{"formula": "In2TeS", "sg": "Pmn21", "case": "(110) surface, 7.8 Å film", "xc": "DFT-PBEsol", "electron affinity [eV]": 4.69}
{"formula": "LiIr₃", "sg": "Imm2, no. 44", "case": "(100) facet, 5.3 Å film", "xc": "optB88-vdW", "remark": "doubtful: it includes the strain energy of another functional's geometry", "specific surface energy [J/m²]": 3.06}
{"formula": "Ru", "case": "Cᵢ×, 36-atom cell", "xc": "AM05", "DOS near EF (about ±0.4 eV) [states/eV per atom]": 0.769}
{"formula": "MnP-type NiSi", "case": "Ge(Si), 6.25% Ge", "xc": "DFT-PBEsol", "DOS near EF (about ±0.4 eV) [states/eV per atom]": 0.270}
{"formula": "B2 MgAu", "xc": "DFT-PBEsol", "ΔEf [eV/atom]": -0.62}
{"formula": "LuTlPI", "case": "S substituting for I in a sheet, 25% S", "xc": "AM05", "remark": "doubtful", "E_vac − EF [eV]": 5.17}
{"formula": "CaAg", "sg": "Cmcm, no. 63", "case": "Caᵢ×, 24-atom cell, Ca-rich", "xc": "r2SCAN+D3(BJ)", "remark": "doubtful: it includes the strain energy of another functional's geometry", "defect formation enthalpy ΔHf [eV]": 1.55}
{"formula": "Ge", "case": "(111) facet, 19.7 Å film, hydrogen-capped", "xc": "WC", "remark": "doubtful: it includes the strain energy of another functional's geometry", "excess energy per unit surface area vs. the bulk and free H₂ molecules [J/m²]": 0.339}
{"formula": "Ti₂MoAl", "sg": "Fm3̄m, no. 225", "case": "(110) facet, 4.4 Å film", "xc": "DFT-PBE", "DOS near EF (about ±0.2 eV) [states/eV per atom]": 1.581}
{"formula": "GeSi3", "sg": "Pmn21", "case": "(010) surface, 7.8 Å film, hydrogen-capped", "xc": "DFT (r2SCAN)", "electron affinity [eV]": 3.48}
{"formula": "PbGe3Te4", "sg": "Cm", "xc": "revPBE", "remark": "doubtful", "average electron effective mass [m0]": 0.25}
{"formula": "La2CoIn8", "sg": "P4/mmm", "case": "Pb substituting for In (site 3 of 3), 12.5% Pb", "xc": "vdW-DF-cx", "DOS near EF (about ±0.4 eV) [states/eV per atom]": 0.527}